First-principles data

non-crystalline InGaZnO4, O atom (bonded to 2 In and 1 Ga; 3.13 Å from the defect) at interstitial H (charge -1; as H on metal; nearest metals Zn at 1.6 Å, Ga at 1.9 Å, Zn at 2.7 Å, Zn at 3.0 Å and Zn at 3.6 Å) / DFT-r2SCAN (remark: such values missed their lab check; a learned potential made the glass; usually not the lowest form at this charge; the sign means little, as η is near 1) / quadrupole coupling C_Q of ¹⁷O 3.97 MHz / field-gradient asymmetry η 0.98
amorphous In-Ga-Zn oxide (In:Ga:Zn = 2:1:1), O atom (bonded to 1 In, 1 Ga and 2 Zn; 3.27 Å from the defect) at an O vacancy holding one H (charge +1; as H on metal; the missing O was bonded to 1 In, 1 Ga and 1 Zn; nearest metals Ga at 1.8 Å, In at 2.3 Å, Zn at 2.6 Å, Ga at 3.3 Å and Zn at 3.5 Å) / LAK on r²SCAN geometries (remark: such values missed their lab check; a learned potential made the glass) / quadrupole coupling C_Q of ¹⁷O 3.41 MHz
amorphous phase of In-Ga-Zn-O with 3:2:1 cation stoichiometry, O atom (bonded to 3 In and 1 Ga; 3.51 Å from the defect) at interstitial H (charge +1; as a hydroxyl; nearest metals Ga at 2.4 Å, In at 2.6 Å, Zn at 2.6 Å, Ga at 2.8 Å and In at 3.1 Å) / HSE06 on r²SCAN geometries (remark: such values missed their lab check; a learned potential made the glass) / quadrupole coupling C_Q of ¹⁷O -3.04 MHz
amorphous phase of In-Ga-Zn-O with 1:1:4 cation stoichiometry, O atom (bonded to 1 In, 1 Ga and 2 Zn; to 1 Ga and 2 Zn without the defect; 3.86 Å from the defect) at interstitial H (charge +1; as a hydroxyl; nearest metals Zn at 2.3 Å, Zn at 2.4 Å, Zn at 2.4 Å, In at 2.5 Å and Zn at 2.6 Å) / HSE06 on r²SCAN geometries (remark: such values missed their lab check; a learned potential made the glass; includes a lasting rearrangement of the glass) / quadrupole coupling C_Q of ¹⁷O 3.74 MHz
amorphous phase of In-Ga-Zn-O with 1:3:2 cation stoichiometry, O atom (bonded to 1 In and 3 Ga; to 3 Ga without the defect; 3.65 Å from the defect) at an O vacancy holding two H (charge 0; as two H on metals; the missing O was bonded to 2 In, 1 Ga and 1 Zn; nearest metals In at 1.6 Å, Ga at 1.8 Å, Zn at 2.7 Å, In at 3.3 Å and Ga at 3.8 Å) / LAK on r²SCAN geometries (remark: such values missed their lab check; a learned potential made the glass; the structure isn't a minimum in HSE06; includes a lasting rearrangement of the glass; the sign means little, as η is near 1) / quadrupole coupling C_Q of ¹⁷O 1.90 MHz
amorphous phase of In-Ga-Zn-O with 4:1:1 cation stoichiometry, O atom (bonded to 2 Ga and 1 Zn; 2.53 Å from the defect) at an O vacancy holding one H (charge +1; as H on metal; the missing O was bonded to 3 In and 1 Ga; nearest metals In at 2.1 Å, Ga at 2.2 Å, In at 2.3 Å, In at 2.7 Å and Zn at 3.0 Å) / HSE06 on r²SCAN geometries (remark: such values missed their lab check; a learned potential made the glass) / quadrupole coupling C_Q of ¹⁷O 4.97 MHz
amorphous Ga-Zn mixed oxide with a molar Ga-to-Zn ratio of 1:2, O atom (bonded to 2 Ga and 1 Zn; 3.14 Å from the defect) at interstitial H (charge -1; as a hydroxyl; nearest metals Ga at 2.4 Å, Zn at 2.5 Å, Zn at 2.5 Å, Zn at 2.6 Å and Zn at 3.0 Å) / LAK on r²SCAN geometries (remark: such values missed their lab check; a learned potential made the glass; it may ionize in a larger cell; metals trap two of the electrons, and in HSE06 such forms are almost never as stable as charge +1) / quadrupole coupling C_Q of ¹⁷O 4.90 MHz
amorphous Ga-Zn mixed oxide with a molar Ga-to-Zn ratio of 2:1, O atom (bonded to 1 Ga and 3 Zn; 3.87 Å from the defect) at an O vacancy holding two H (charge +2; as one H on metal and a hydroxyl; the missing O was bonded to 3 Ga; nearest metals Ga at 1.6 Å, Ga at 2.0 Å, Ga at 2.7 Å, Ga at 3.4 Å and Ga at 3.4 Å) / HSE06 on r²SCAN geometries (remark: such values missed their lab check; a learned potential made the glass; includes a lasting rearrangement of the glass) / quadrupole coupling C_Q of ¹⁷O 4.97 MHz
amorphous In-Zn mixed oxide with a molar In-to-Zn ratio of 1:3, O atom (bonded to 1 In and 3 Zn; 2.81 Å from the defect) at an O vacancy holding one H (charge -1; as H on metal; the missing O was bonded to 1 In and 3 Zn; nearest metals Zn at 1.5 Å, Zn at 1.7 Å, Zn at 1.8 Å, Zn at 2.6 Å and Zn at 2.9 Å) / LAK on r²SCAN geometries (remark: such values missed their lab check; a learned potential made the glass; metals trap two of the electrons, and in HSE06 such forms are almost never as stable as charge +1) / quadrupole coupling C_Q of ¹⁷O -1.40 MHz
amorphous phase of In-Ga-Zn-O with 3:1:2 cation stoichiometry, O atom (bonded to 2 In and 1 Ga; 3.46 Å from the defect) at an O vacancy (charge 0; the missing O was bonded to 1 In, 1 Ga and 2 Zn; nearest metals Ga at 1.7 Å, In at 1.9 Å, Zn at 2.4 Å, Zn at 2.9 Å and Zn at 2.9 Å) / LAK on r²SCAN geometries (remark: such values missed their lab check; a learned potential made the glass; includes a lasting rearrangement of the glass) / quadrupole coupling C_Q of ¹⁷O 4.33 MHz
amorphous phase of In-Ga-Zn-O with 1:1:2 cation stoichiometry, O atom (bonded to 1 In and 2 Zn at 1.91 to 2.02 Å), non-defective cell, melt-quench realization 5 / HSE06 on r²SCAN geometries (remark: such values missed their lab check; a learned potential made the glass) / quadrupole coupling C_Q of ¹⁷O 5.28 MHz
non-crystalline Ga2O3, O atom (bonded to 3 Ga; 2.73 Å from the defect) at interstitial H (charge +1; as a hydroxyl; nearest metals Ga at 2.3 Å, Ga at 2.4 Å, Ga at 2.4 Å, Ga at 2.8 Å and Ga at 3.0 Å) / HSE06 on r²SCAN geometries (remark: such values missed their lab check; a learned potential made the glass) / quadrupole coupling C_Q of ¹⁷O -3.63 MHz
amorphous In-Ga oxide (In:Ga = 1:1), O atom (bonded to 4 In at 2.15 to 2.23 Å), defect-free, quenched sample 3 / DFT-r2SCAN (remark: such values missed their lab check; a learned potential made the glass) / quadrupole coupling C_Q of ¹⁷O -2.35 MHz / field-gradient asymmetry η 0.18
non-crystalline In2O3, O atom (bonded to 3 In at 2.05 to 2.09 Å), non-defective cell, melt-quench realization 1 / HSE06 on r²SCAN geometries (remark: such values missed their lab check; a learned potential made the glass) / quadrupole coupling C_Q of ¹⁷O 5.48 MHz
amorphous In-Zn mixed oxide with a molar In-to-Zn ratio of 2:1, O atom (bonded to 2 In and 2 Zn at 2.01 to 2.26 Å), non-defective cell, melt-quench realization 2 / r²SCAN with semicore states (remark: such values missed their lab check; a learned potential made the glass; the sign means little, as η is near 1) / quadrupole coupling C_Q of ¹⁷O -2.43 MHz
amorphous In-Ga-Zn oxide (In:Ga:Zn = 10:1:1), O atom (bonded to 3 In and 1 Ga; 3.04 Å from the defect) at an O vacancy holding one H (charge +1; as H on metal; the missing O was bonded to 2 In and 1 Ga; nearest metals Ga at 2.0 Å, In at 2.4 Å, In at 2.7 Å, In at 3.1 Å and In at 3.3 Å) / LAK on r²SCAN geometries (remark: such values missed their lab check; a learned potential made the glass) / quadrupole coupling C_Q of ¹⁷O 3.54 MHz
amorphous In-Ga-Zn oxide (In:Ga:Zn = 2:2:1), O atom (bonded to 1 In, 1 Ga and 1 Zn at 1.83 to 2.13 Å) (the higher in coupling of 2 such), defect-free, quenched sample 1 / r²SCAN with semicore states (remark: such values missed their lab check; a learned potential made the glass) / quadrupole coupling C_Q of ¹⁷O 5.37 MHz
amorphous phase of In-Ga-Zn-O with 2:1:2 cation stoichiometry, O atom (bonded to 2 In, 1 Ga and 1 Zn at 1.87 to 2.22 Å), non-defective cell, melt-quench realization 2 / LAK on r²SCAN geometries (remark: such values missed their lab check; a learned potential made the glass) / quadrupole coupling C_Q of ¹⁷O -1.85 MHz
amorphous In-Zn mixed oxide with a molar In-to-Zn ratio of 1:1, O atom (bonded to 4 Zn; 3.07 Å from the defect) at an O vacancy holding one H (charge +1; as H on metal; the missing O was bonded to 3 In and 1 Zn; nearest metals Zn at 2.0 Å, In at 2.2 Å, In at 2.2 Å, In at 2.7 Å and Zn at 3.3 Å) / LAK on r²SCAN geometries (remark: such values missed their lab check; a learned potential made the glass) / quadrupole coupling C_Q of ¹⁷O 2.67 MHz
amorphous phase of In-Ga-Zn-O with 1:3:6 cation stoichiometry, O atom (neighbours Ga at 1.82 Å (which has 4 O), Zn at 1.95 Å (4 O), Zn at 1.99 Å (4 O); 2.77 Å from the defect) at an O vacancy (charge +2; the missing O was bonded to 1 In, 2 Ga and 1 Zn; nearest metals Zn at 2.3 Å, In at 2.6 Å, Ga at 2.8 Å, Ga at 2.9 Å and Ga at 3.1 Å) / DFT-r2SCAN (remark: such values missed their lab check; a learned potential made the glass; the sign means little, as η is near 1) / quadrupole coupling C_Q of ¹⁷O -3.43 MHz / field-gradient asymmetry η 0.95
amorphous phase of In-Ga-Zn-O with 5:1:3 cation stoichiometry, O atom (bonded to 1 In, 1 Ga and 1 Zn at 1.80 to 2.19 Å), non-defective cell, melt-quench realization 1 / LAK on r²SCAN geometries (remark: such values missed their lab check; a learned potential made the glass) / quadrupole coupling C_Q of ¹⁷O 4.83 MHz
amorphous Ga-Zn mixed oxide with a molar Ga-to-Zn ratio of 1:1, O atom (bonded to 2 Ga and 1 Zn; 3.30 Å from the defect) at an O vacancy holding two H (charge 0; as two H on metals; the missing O was bonded to 2 Ga and 1 Zn; nearest metals Ga at 1.8 Å, Zn at 1.9 Å, Ga at 2.2 Å, Zn at 3.2 Å and Ga at 3.2 Å) / LAK on r²SCAN geometries (remark: such values missed their lab check; a learned potential made the glass) / quadrupole coupling C_Q of ¹⁷O 4.91 MHz
amorphous In-Ga mixed oxide with a molar In-to-Ga ratio of 1:5, O atom (bonded to 3 Ga; 2.63 Å from the defect) at an O vacancy holding one H (charge -1; as H on metal; the missing O was bonded to 3 Ga; nearest metals Ga at 1.6 Å, In at 1.8 Å, Ga at 2.1 Å, Ga at 3.1 Å and Ga at 3.4 Å) / DFT-r2SCAN (remark: such values missed their lab check; a learned potential made the glass; metals trap two of the electrons, and in HSE06 such forms are almost never as stable as charge +1) / quadrupole coupling C_Q of ¹⁷O 5.88 MHz / field-gradient asymmetry η 0.43
amorphous In-Ga mixed oxide with a molar In-to-Ga ratio of 1:2, O atom (bonded to 1 In and 2 Ga at 1.81 to 2.15 Å), non-defective cell, melt-quench realization 1 / DFT-r2SCAN (remark: such values missed their lab check; a learned potential made the glass) / quadrupole coupling C_Q of ¹⁷O 5.39 MHz / field-gradient asymmetry η 0.64